Within DFT-LDA, CsAu2F3 (space group Immm) is found to have a ΔE_f of -1.16 eV per atom. TiCuAl (space group Immm) was studied in PET-OMAD-S (machine-learned potential), where its ΔE_f equals -0.28 eV per atom. Ti3Au (space group I4/mmm) was studied in r2SCAN meta-GGA, where its ΔE_f equals -0.26 eV per atom. lutetium tantalate (space group C2/m) was studied in DFT (PBEsol), where its ΔE_f equals -3.23 eV per atom. Within DFT-LDA, SrCaLi2P2 (space group P-3m1) (remark: doubtful: it includes the strain energy of another functional's geometry) is found to have a ΔE_f of -1.07 eV per atom. Hf3STe5 (space group P3m1) was studied in rVV10, where its ΔE_f equals -0.90 eV per atom. Within HSE06 hybrid DFT, InSn7 (space group I-42m) is found to have a ΔE_f of 0.10 eV per atom. TaZr2 (space group P6/mmm) was studied in r2SCAN meta-GGA, where its ΔE_f equals 0.16 eV per atom. Ta2VB4 (space group Immm) was studied in DFT-LDA, where its ΔE_f equals -0.78 eV per atom. magnesium molybdate (space group P21/c) was studied in DFT-LDA, where its ΔE_f equals -2.44 eV per atom. As measured, MgMoO4 (C2/m) has a formation enthalpy of -329.9 kcal/mol (298 K). Within r²SCAN+D3(BJ)+SOC, Cd3In2GaSb3S3 (space group Cm) (remark: doubtful: it includes the strain energy of another functional's geometry) is found to have a ΔE_f of -0.48 eV per atom. Sr4GeS5 (space group I4) was studied in HSE06 hybrid DFT, where its ΔE_f equals -1.88 eV per atom. BaPdIn (space group P-6m2) was studied in SG4, where its ΔE_f equals -0.47 eV per atom. ScPdAs (space group F-43m) was studied in RPA@r²SCAN, where its ΔE_f equals -1.10 eV per atom. Within SevenNet-l3i5 (machine-learned potential), SrPtSn (space group P4/nmm) is found to have a ΔE_f of -0.81 eV per atom. Within PET-OMat-S (machine-learned potential), Cs4TlI5 (space group I4) is found to have a ΔE_f of -1.49 eV per atom. Within DFT (PBEsol), Ti5Ru (space group P4/mmm) is found to have a ΔE_f of -0.22 eV per atom. Within rVV10, Zr2PbAsTe2 (space group P-4m2) is found to have a ΔE_f of -0.57 eV per atom. Within HSE06 hybrid DFT, NbRu2Ni (space group P4/mmm) is found to have a ΔE_f of -0.27 eV per atom. Within HSE06 hybrid DFT, Zr4C3O (space group Cmmm) is found to have a ΔE_f of -1.51 eV per atom. Within optPBE-vdW, InGa3BAs5 (space group R3m) (remark: doubtful: it includes the strain energy of another functional's geometry) is found to have a ΔE_f of -0.08 eV per atom. Hg2SnSiP4 (space group I-4) was studied in DFT-LDA (remark: doubtful: it includes the strain energy of another functional's geometry), where its ΔE_f equals -0.05 eV per atom. HfZn3 (space group P63/mmc) was studied in vdW-DF-cx (remark: doubtful: it includes the strain energy of another functional's geometry), where its ΔE_f equals -0.23 eV per atom. Pd2AgAs (space group Fm-3m) was studied in MACE-MPA-0 (machine-learned potential), where its ΔE_f equals -0.15 eV per atom.